the gas-phase ion-pair formation e⁻ + BHMeCl → BHMe⁺ + Cl⁻ + e⁻ by B2GP-PLYP-D3(BJ)//ωB97X-D3(BJ) (remark: not checked against measurements) → E_th (thermochemical, 0 K) 8.71 eV
gas-phase ion-pair formation e⁻ + VO(OMe)3 → VO(OMe)2⁻ + OCH3⁺ (rearranged) + e⁻ by ωB97M-V//ωB97X-D3(BJ) (remark: not checked against measurements; far from the other functionals) → E_th (thermochemical, 0 K) 9.30 eV
gas-phase dissociative electron attachment e⁻ + InMe2Cl → InMeCl⁻ + CH3 by PBE0-D3(BJ)//ωB97X-D3(BJ) (remark: not checked against measurements) → E_th (thermochemical, 0 K) 0.55 eV
gas-phase dissociative ionization e⁻ + iPrCpH → C5H5 (SMILES [C]1=CC=CC1) + iPr⁺ + 2 e⁻, parent molecule: 1-isopropylcyclopentadiene by B2GP-PLYP-D3(BJ)//ωB97X-D3(BJ) (remark: this method's mean absolute error is over its lab check's limit) → E_th (thermochemical, 0 K) 11.78 eV
the gas-phase dissociative electron attachment e⁻ + GaHBr → GaH + Br⁻ by PBE0-D3(BJ)//ωB97X-D3(BJ) (remark: not checked against measurements) → E_th (thermochemical, 0 K) -0.78 eV
Cl⁺ fragment ion production via e⁻ + ZnCl(OSiH3) → Zn(OSiH3) + Cl⁺ + 2e⁻ in the gas phase by CCSD(T)//ωB97X-D3(BJ) (remark: not checked against measurements) → E_th (thermochemical, 0 K) 17.42 eV
dissociative electron attachment to gas-phase FeCl3 yielding FeCl2⁻ + Cl by ωB97M-V//ωB97X-D3(BJ) (remark: not checked against measurements; unsure, as CCSD(T) disagrees) → E_th (thermochemical, 0 K) 0.02 eV
fragmentation of gaseous RuF3(NH2) into RuF3 and NH2⁻ upon electron capture by B2GP-PLYP-D3(BJ)//ωB97X-D3(BJ) (remark: not checked against measurements; a ground state's spin is unsure) → E_th (thermochemical, 0 K) 1.76 eV
the gas-phase dissociative ionization e⁻ + PhOMe → C7H7O (SMILES [CH2]Oc1ccccc1) + H⁺ + 2 e⁻, parent molecule: anisole by B2GP-PLYP-D3(BJ)//ωB97X-D3(BJ) (remark: this method's mean absolute error is over its lab check's limit) → E_th (thermochemical, 0 K) 17.63 eV
the gas-phase dissociative ionization e⁻ + Si(NsBu2) → Si⁺ + NsBu2 + 2 e⁻ by PBE0-D3(BJ)//ωB97X-D3(BJ) (remark: not checked against measurements) → E_th (thermochemical, 0 K) 11.95 eV
gas-phase negative ion formation via e⁻ + IrO2I → IrO2 + I⁻ by B2GP-PLYP-D3(BJ)//ωB97X-D3(BJ) (remark: not checked against measurements) → E_th (thermochemical, 0 K) -0.16 eV
F⁺ fragment ion production via e⁻ + ZrF3(OH) → ZrF2(OH) + F⁺ + 2e⁻ in the gas phase by PBE0-D3(BJ)//ωB97X-D3(BJ) (remark: not checked against measurements) → E_th (thermochemical, 0 K) 24.00 eV
electron-induced dipolar dissociation of gaseous GeFI into I⁻ and GeF⁺ by PBE0-D3(BJ)//ωB97X-D3(BJ) (remark: not checked against measurements) → E_th (thermochemical, 0 K) 7.54 eV
gas-phase ion-pair formation e⁻ + GaMe3(NCMe) → GaMe3⁻ + MeCN⁺ + e⁻, NCMe: acetonitrile by B2GP-PLYP-D3(BJ)//ωB97X-D3(BJ) (remark: not checked against measurements) → E_th (thermochemical, 0 K) 12.73 eV
the gas-phase ion-pair formation e⁻ + CoH2Cl → CoH2⁺ (rearranged) + Cl⁻ + e⁻ by ωB97M-V//ωB97X-D3(BJ) (remark: not checked against measurements; unsure, as CCSD(T) disagrees; a ground state's spin is unsure; a species has a lower, rearranged form) → E_th (thermochemical, 0 K) 6.01 eV
the gas-phase dissociative ionization e⁻ + InMe(NHtBu) → In(NHtBu)⁺ + CH3 + 2 e⁻ by r²SCAN-D4//ωB97X-D3(BJ) (remark: not checked against measurements) → E_th (thermochemical, 0 K) 7.79 eV
gas-phase ion-pair formation e⁻ + ZnMe(CH2Ph) → ZnMe⁻ + CH2Ph⁺ + e⁻ by B2GP-PLYP-D3(BJ)//ωB97X-D3(BJ) (remark: not checked against measurements) → E_th (thermochemical, 0 K) 8.97 eV
the gas-phase ion-pair formation e⁻ + SnH3(NCO) → SnH3⁺ + NCO⁻ + e⁻ by r²SCAN-D4//ωB97X-D3(BJ) (remark: not checked against measurements) → E_th (thermochemical, 0 K) 8.12 eV
gas-phase dissociative electron attachment e⁻ + InH2(hmds) → InH(hmds)⁻ + H, hmds: bis(trimethylsilyl)amido by r²SCAN-D4//ωB97X-D3(BJ) (remark: not checked against measurements) → E_th (thermochemical, 0 K) 0.92 eV
gas-phase dissociative electron attachment e⁻ + Mo(MeCp) → Mo⁻ + MeCp by CCSD(T)//ωB97X-D3(BJ) (remark: not checked against measurements) → E_th (thermochemical, 0 K) 1.57 eV
the gas-phase dissociative ionization e⁻ + Sb(OEt) → Sb⁺ + OEt + 2 e⁻ by ωB97M-V//ωB97X-D3(BJ) (remark: not checked against measurements; an atom's spin-orbit lowering may be too small; a structure keeps a stray imaginary mode) → E_th (thermochemical, 0 K) 11.03 eV
the gas-phase dissociative electron attachment e⁻ + HfCl2(NH2) → HfCl(NH2) + Cl⁻ by r²SCAN-D4//ωB97X-D3(BJ) (remark: not checked against measurements; the spin-orbit correction may lower a closed shell slightly too much) → E_th (thermochemical, 0 K) 1.93 eV
the gas-phase dissociative electron attachment e⁻ + SiF(OMe)2 → Si(OMe)2 + F⁻ by PBE0-D3(BJ)//ωB97X-D3(BJ) (remark: not checked against measurements) → E_th (thermochemical, 0 K) 1.31 eV
the gas-phase dissociative ionization e⁻ + Ga(SiMe3)Cl2 → Ga(SiMe3)Cl + Cl⁺ + 2 e⁻ by B2GP-PLYP-D3(BJ)//ωB97X-D3(BJ) (remark: not checked against measurements) → E_th (thermochemical, 0 K) 17.19 eV